Calculated properties

wurtzite GaN in P63mc, Cd(Ga)-Al(Ga) associate, Q = 0, S = 1/2, point group ~Cs by DD-PBE0 on HSE06 geometries -> net spin on all the Al atoms 0.00 electrons, net spin on all the Cd atoms 0.04 electrons, net spin on all the Ga atoms -0.02 electrons, net spin on all the N atoms 0.98 electrons
missing Si atom near the interface of pseudomorphic Si on Si0.75Ge0.25(001), 2.1 Å from the interface 1 plane, in Si0.75Ge0.25, coordinated to 4 Si by HSE06 (remark: one site in one model) -> net spin moment (charge state -1) 1 μB, shortest distance across the vacancy, Si-Si (charge state -1) 2.77 Å, largest Hirshfeld spin of one atom, on Si (charge state -1) 0.27 μB
gas-phase reaction Ru(acac)2(CO) + C6H5OH → RuH(OC6H5)(acac)2(CO), second reactant: a molecular model of a phenolic hydroxyl; surface modeled: an oxidised carbon mask, or a resist; acac: acetylacetonate by ωB97M-V//ωB97X-D3(BJ) -> Eckart tunneling factor at the highest transition state (100 °C, singlet path) 1, Eckart tunneling factor at the highest transition state (200 °C, singlet path) 1, Eckart tunneling factor at the highest transition state (300 °C, singlet path) 1, Eckart tunneling factor at the highest transition state (400 °C, singlet path) 1
α-cristobalite SiO2(101) surface with 4.9 single silanol groups per nm², band of the antisymmetric Mo-Cl stretch of Cl bonded to Mo (the higher in wavenumber of 2 such; one mode per cell) at the reacting site before the step O-MoCl4* + AlMe3 → O-MoMeCl3* + AlMe2Cl (earlier: MoCl5 binds at O-H and loses Cl as HCl), 1.6 nm² surface cell by r2SCAN+rVV10 -> mean length of the stretching bonds 2.246 Å, Cartesian force constant between the bond's two atoms (along the bond) 14.7 eV/Å²
interstitial O atom close to the interface of amorphous HfO2 with single-layer WS2, 0.3 Å into the monolayer WS2 from interface 1, bonded to 3 Hf at charge +1, bonded to 3 Hf at charge -2 by HSE06+D3(BJ) (remark: one site in one model; its depth differs with its charge) -> net spin moment (charge state -1) 1 μB, length of the O atom's shortest bond, to Hf (charge state -1) 2.152 Å, intrinsic atomic orbital (IAO) charge of the O atom (charge state -1) -0.56 e, largest Hirshfeld spin of one atom, on O (charge state -1) 0.56 μB
MFM capacitor at V = 0 (film: Pca21 Hf0.5Zr0.5O2 (001), both electrodes: W (110)), 8 cation planes thick, ordered alloy, bcc W strained to fit the film, single domain, polarization counted from cubic fluorite, with Ge in place of all the outermost cations at its top interface, polarized away from the top interface by HSE06 band edges on the r2SCAN+rVV10 line-up (remark: this method missed its lab check; an interface reacted) -> electron barrier (interface that the polarization points away from) 3.14 eV, electron barrier (interface that the polarization points toward) 2.48 eV, hole barrier (interface that the polarization points away from) 2.66 eV, hole barrier (interface that the polarization points toward) 3.33 eV
orthorhombic IrSi in Pnma, diffusion of interstitial argon, argon substitutes for and ejects a lattice silicon atom during migration, along [010], where diffusion is fastest by RPBE + harmonic transition-state theory on rescaled r2SCAN geometries and vibrations (remark: not checked against measurements; the small cell strains the interstitial, raising its energy; the small cell strains the saddle, raising its energy; one saddle of the network is mostly a move of host atoms, with an assumed prefactor; a lower path may have been missed; most of the impurity would be trapped at vacancies, so a measured diffusivity would be lower) -> log10 of the diffusivity in m²/s (100 °C) -36.3, log10 of the diffusivity in m²/s (400 °C) -23.4, log10 of the diffusivity in m²/s (800 °C) -17.4, activation energy of diffusion (Arrhenius slope at 400 °C) 2.16 eV, log10 of the diffusion prefactor D0 in m²/s (400 °C) -7.2
TiO2 in the rutile structure with La on 1 of the Ti sites and Li on 1 of the interstitial sites in 16 formula units, lowest-energy arrangement identified, zero stress, space group P1, ideal rutile cell setting with a ≤ b by r2SCAN+rVV10 (remark: this method missed its lab check; the rutile cell is partly reconstructed; the rutile cell can't hold a distortion that may lower it; undoped rutile TiO2 comes out much too soft) -> soft-mode frequency along a 53 cm-1, soft-mode frequency along b 157 cm-1, soft-mode frequency along c 53 cm-1, soft-mode share of the ionic permittivity along a 0.28, soft-mode share of the ionic permittivity along b 0.13, soft-mode share of the ionic permittivity along c 0.17
amorphous indium-gallium oxide (2:1 In:Ga), In atom (bonded to 6 O; 3.45 Å from the defect) at interstitial H (charge -1; as H on metal; nearest metals Ga at 1.6 Å, In at 2.1 Å, In at 2.6 Å, In at 3.2 Å and In at 3.5 Å) by LAK on r2SCAN geometries (remark: such values missed their lab check, which had only other elements; a learned potential made the glass; usually not the lowest form at this charge) -> quadrupole coupling C_Q of ¹¹⁵In 197 MHz
a-InGaZnO (In:Ga:Zn = 1:2:1), Ga atom (bonded to 4 O; 2.52 Å from the defect) at interstitial H (charge +1; as a hydroxyl; nearest metals Ga at 2.5 Å, Ga at 2.5 Å, Zn at 2.9 Å, In at 3.0 Å and In at 4.0 Å) by HSE06 on r2SCAN geometries (remark: such values missed their lab check; a learned potential made the glass; includes a lasting rearrangement of the glass) -> quadrupole coupling C_Q of ⁷¹Ga 21.8 MHz
zinc blende InP, P(In)-Mg(In) associate, charge 0, C1 symmetry, local vibrational mode: the 12th highest of 12 found about its light atoms, in a phonon gap by r²SCAN (remark: further local modes may be missing) -> share of the mode's kinetic energy (on the defect's P) 0.22, share of the mode's kinetic energy (on a P 2.31 Å from the defect's P) 0.20, share of the mode's kinetic energy (on a P 2.30 Å from the defect's P) 0.13, share of the mode's kinetic energy (on a nearby In, the highest in share of 3 such) 0.07, share of the mode's kinetic energy (on a nearby In, the 2nd highest in share of 3 such) 0.07, share of the mode's kinetic energy (on a nearby In, the 3rd highest in share of 3 such) 0.06
amorphous In-Ga-Zn oxide (In:Ga:Zn = 1:3:2), Zn atom (bonded to 4 O; 3.35 Å from the defect) at an O vacancy (charge +2; the missing O was bonded to 1 In, 1 Ga and 2 Zn; nearest metals Ga at 1.9 Å, Zn at 2.3 Å, Zn at 2.3 Å, In at 2.8 Å and Zn at 3.4 Å) by r²SCAN (remark: not checked against measurements; a learned potential made the glass; without the cell's charged background, about 0.2 eV higher per unit of positive charge; with the core hole its sign may differ) -> initial-state Zn 1s binding-energy shift (relative to its element's mean in the defect-free film) 0.13 eV, initial-state Zn 1s binding-energy shift (relative to the same atom without the defect) 0.12 eV
amorphous indium-gallium oxide (1:1 In:Ga), Ga atom (bonded to 5 O; to 4 O without the defect; 3.53 Å from the defect) at an O vacancy (charge +2; the missing O was bonded to 1 In and 2 Ga; nearest metals In at 2.4 Å, Ga at 2.9 Å, In at 3.3 Å, Ga at 3.4 Å and Ga at 3.5 Å) by LAK on r2SCAN geometries (remark: such values missed their lab check; a learned potential made the glass; includes a lasting rearrangement of the glass) -> quadrupole coupling C_Q of ⁷¹Ga -18.2 MHz
ScF3 (100) facet at its site of sixfold coordination, reaction Sc* + F* + Ga(NMe2)3(g) → Sc(NMe2)* + GaF(NMe2)2(g) at a top Sc atom (originally bonded to 6 F), 1.62 nm² supercell by HSE06-D3(BJ)//r2SCAN+rVV10 (remark: not checked against measurements) -> reaction energy of the ligand's uptake 0.47 eV
cubic NiSi2 in Fm-3m, Ta(Si) defect, element-rich limits at μi = μi(pure element) or where a vacancy formation energy reaches zero, other compounds neglected by PBEsol on r2SCAN geometries (remark: not checked against measurements) -> solution energy (Ni-rich, Ta from bulk Ta) 0.30 eV, solution energy (Si-rich, Ta from bulk Ta) 0.98 eV
the second transition state in the aqueous cleavage of the Ta-N bond of TaO(OH)2-NHTaO(OH)2 (a cluster model of the oxidised surface of a nitride of Ta) by HF2⁻, 3 further explicit waters, etchant at 1 mol/L, a path on which the metal first binds the new group; at this point: Ta-F forms and H transfer by ωB97M-V/SMD//B3LYP-D4 -> Ta-N Wiberg bond order (bond to the leaving group) 0.51, intrinsic atomic orbital charge on the central Ta 1.94 e, intrinsic atomic orbital charge on the leaving N -0.96 e, Ta-F Wiberg bond order (forming bond) 0.03
gas-phase proton-transfer ligand exchange between MoOCl4 and CH3C(O)OH forming MoO(CH3C(O)O)Cl3 + HCl by r2SCAN-D4//ωB97X-D3(BJ) (remark: the same calculation in ωB97M-V missed its lab check on transition metals' reaction enthalpies) -> reaction enthalpy at 298 K -11.7 kJ/mol
alpha-quartz GeO2 in P3121, interstitial Pt by G0W0 from r2SCAN + r2SCAN relaxation energies (remark: a lower state may be missing; spin-orbit coupling matters here, and is left out; less sure for a partly filled d or f shell; an unsure finite-size correction; the host's gap may be too narrow; not converged with the cell's size; not checked against measurements) -> transition level above valence band (+3/+2) 1.27 eV
monoclinic O2Zr, Ge(Zr)-Cl(O) associate, charge 0, spin 1/2, on the O site with 3 Zr at a mean 2.09 Å, about C1 symmetry, nucleus: Ge with 4 O at 1.82 to 2.16 Å and 1 Cl at 2.43 Å, part of the defect and with the most spin by DD-PBE0 on HSE06 geometries (remark: this charge is never the stable one) -> net spin on the atom (in its Voronoi cell) 0.433 electrons
amorphous Ga-Zn oxide (Ga:Zn = 2:1), Ga atom (bonded to 4 O; 3.96 Å from the defect) at interstitial H (charge -1; as H on metal; nearest metals Ga at 1.6 Å, Zn at 1.9 Å, Ga at 3.0 Å, Ga at 3.3 Å and Ga at 3.6 Å) by HSE06 on r2SCAN geometries (remark: such values missed their lab check; a learned potential made the glass; usually not the lowest form at this charge; includes a lasting rearrangement of the glass) -> quadrupole coupling C_Q of ⁷¹Ga 12.0 MHz
ZrO2 (polar orthorhombic, No. 29) doped with Al on 3.12% of cation sites and H on 1.56% of anion sites, zero stress, single Zr31AlO63H SQS cell, homogeneous polarization switching with polar and spacer layers interchanged by r2SCAN+rVV10 -> volume per cation site (at the transition state) 33.82 Å³, calculated band gap (at the transition state) 4.45 eV
H/Si(110) at a coverage of one H on every top-layer Si atom, etch step (*Si)(*SiH)2Si• + CF3I(g) → (*Si)(*SiH)2SiI + CF3(g) (the dangling bond taking I from CF3I), cell area 1.25 nm² by r2SCAN+rVV10 (remark: its k-points omit Γ, so the gap may be too wide) -> highest occupied level of the slab (before the step, relative to vacuum) -5.07 eV, lowest unoccupied level of the slab (before the step, relative to vacuum) -3.87 eV, highest occupied level of the slab (after the step, with any gaseous product gone, relative to vacuum) -5.46 eV, lowest unoccupied level of the slab (after the step, with any gaseous product gone, relative to vacuum) -3.39 eV
CH3 adsorbed on Ru(0001) precovered with 2.9 CH2CHCH2 per nm², 1.02 nm² cell by optB88-vdW//rev-vdW-DF2 (remark: the same calculation in rev-vdW-DF2 missed its lab check on clean surfaces) -> adsorption energy (negative if bound) -2.15 eV, change in adsorption energy from the clean surface (positive if weaker) 0.19 eV
hexagonal C2SiTi3 in P63/mmc, diffusion of interstitial vanadium by r²SCAN (remark: not checked against measurements) -> migration barrier (within the (001) plane) 0.88 eV, solution energy at the highest saddle (against bulk V) 2.76 eV
4H-CSi, Be(Si) defect, 4H polytype, charge 0, spin 1, on the hexagonal site of Si, about Cs symmetry, nucleus: C with 4 Si at 1.89 to 1.91 Å, 3.01 Å from the atom with the most spin, mean of 2 alike by PBEsol on HSE06 geometries -> isotropic ¹³C hyperfine coupling a 3.05 MHz, axial ¹³C hyperfine coupling b (A∥ = a + 2b) 2.91 MHz, net spin on the atom (in its Voronoi cell) 0.057 electrons
rutile O2Ti, Ir(Ti) defect, M_tot = 1 μ_B at q = 0, M_tot = 0 μ_B at q = -1 by DD-r2SCAN (remark: depends on the cell's size; such values missed their lab check) -> relaxation energy (charge 0, from the geometry of charge -1) 0.64 eV, Huang Rhys factor (charge 0, from the geometry of charge -1) 13, effective phonon energy (charge 0, along the 0/-1 configuration coordinate) 36 meV, relaxation energy (charge -1, from the geometry of charge 0) 0.63 eV, Huang Rhys factor (charge -1, from the geometry of charge 0) 13, effective phonon energy (charge -1, along the 0/-1 configuration coordinate) 36 meV
TiN(100) with one Ti at 0.2 Å depth replaced by Rh by rev-vdW-DF2 (remark: this method missed its lab check on pure metals) -> substitution energy (Rh taken from solid Rh, Ti returned to solid Ti) 4.69 eV, segregation energy (from the like site 4.2 Å deep, negative if this site is favored) -1.10 eV
amorphous In-Ga-Zn oxide (In:Ga:Zn = 2:3:1), O atom (bonded to 1 In, 1 Ga and 1 Zn at 1.83 to 2.09 Å), defect-free, quenched sample 3 by HSE06 on r2SCAN geometries (remark: such values missed their lab check; a learned potential made the glass) -> quadrupole coupling C_Q of ¹⁷O 4.51 MHz
amorphous HfO2 with 6.7 OH per nm², C atom (in C12H33HfN4; bonded to 2 H, N and C; C-N 1.45 Å, C-C 1.52 Å; one of 3 alike) of reacted Hf(NEtMe)4 (turned into C12H33HfN4 (with H from the slab, on O)), coverage 0.42 per nm² by PBEsol ΔSCF on r2SCAN+rVV10 geometries (remark: not checked against measurements; one small patch, and a learned potential made the glass; other products may be lower) -> core-level C 1s binding-energy shift (relative to C bonded to 2 H, N and C in gaseous Hf(NEtMe)4) -0.90 eV
thermal ALD of WSi2 on Si-terminated tetragonal WSi2(112) from W((CH3)3CN)2(N(CH3)2)2, then SiCl4, then H2, doses: 10 Pa for 2 s then 100 Pa for 10 s then 100 Pa for 10 s, with 5 s purges by a mean-field microkinetic model on optB88-vdW//rev-vdW-DF2 (worse than guessing on published processes) (remark: this model missed its lab check; growth from the precursor alone may be false; the model has no sink for the precursor's carbon, so any that stays limits growth; some by-products' volatility is assumed; saturation is unsure, as dense layers rebuild the surface; no growth of WSi2, with solid Si3N4 favoured; that may be false, as this functional puts deposition too far uphill) -> net Si growth per cycle (400 °C) -0.022 atoms/nm², net W growth per cycle (400 °C) 0.00 atoms/nm²
dangling orbital on arsenic back-bonded to two Ga atoms close to where Al2O3 meets the As-terminated (001) face of GaAs, 0.7 Å into the GaAs from interface 1, the upper As-terminated (001) face of GaAs against Al2O3, total charge 0, reaction: among the atoms of As• + NH3, a step that breaks As-As, Al-N and N-H and forms As-N, As-H and Al-N by RPBE (remark: one path at one site in one model; not checked against measurements) -> reaction energy (final less initial state) 0.72 eV
gaseous SnCl4(PMe3), name: tetrachloro(trimethylphosphine)tin by G0W0@ωB97X-D3(BJ)//ωB97X-D3(BJ) (remark: not checked against measurements) -> binding energy of occupied level 8 (counted from the highest, with levels of like energy grouped) 14.9 eV, binding energy of occupied level 9 (counted from the highest, with levels of like energy grouped) 15.4 eV, binding energy of occupied level 10 (counted from the highest, with levels of like energy grouped) 16.1 eV, binding energy of occupied level 11 (counted from the highest, with levels of like energy grouped) 16.1 eV, binding energy of occupied level 12 (counted from the highest, with levels of like energy grouped) 16.8 eV, binding energy of occupied level 13 (counted from the highest, with levels of like energy grouped) 19.2 eV